r²SCAN+rVV10 run on Pb2Li2O3 [P2_1/c] finished: m*e (∥ layers) = 0.60 m_0, DOS effective mass md* of the conduction band = 1.3 m_0, NC (300 K) = 3.5e+19 cm^-3, ΔE to next CB = 0.00 eV, hole mass = 2.1 m_0, effective hole mass in the layer plane = 4.0 m_0
DFT-r2SCAN run on Nb4FeRu5 [C2/m] finished: C46 = -6.8 GPa
DFT-r2SCAN run on Ag3MgSc5 [P6_3/mcm] finished: plasma energy ħω_p = 1.95 eV, Fermi-surface rms average of vF = 1.65 ×10⁵ m/s, product of resistivity and mean free path = 23.8 ×10⁻¹⁶ Ω m², lowest free-carrier plasma energy = 1.76 eV, maximum Drude plasma frequency = 2.30 eV, resistivity × MFP along the best axis = 17.0 ×10⁻¹⁶ Ω m²
DFT-r2SCAN run on La2MgAu4Ge3 [P-4m2] finished: formation energy from the elements = -0.71 eV/atom